Computed values

r2SCAN+rVV10 predicts that Ru2InSb5 (C2/m, monoclinic) has a calculated VBM–CBM gap of 0.00 eV.